Computed values

Calculations on S for Ge in plane 3 (site 8, with 3 Ge and 1 Si as neighbours) at a contact of amorphous Ti0.50(Si,Ge)0.50 on Si0.5Ge0.5, wide sample 1 with PET-MAD (a learned potential, unrelaxed) yield a segregation energy relative to the bulk of -0.64 eV.
Calculations on B for Si in the film (site 10, with 6 Ti and 1 Si as neighbours) at a contact of amorphous Ti0.50Si0.50 on Si, sample 17 with HSE06 + spin-orbit coupling yield a segregation energy relative to the bulk of -0.982 eV and a shift in the Schottky barrier for electrons of 0.0199 eV.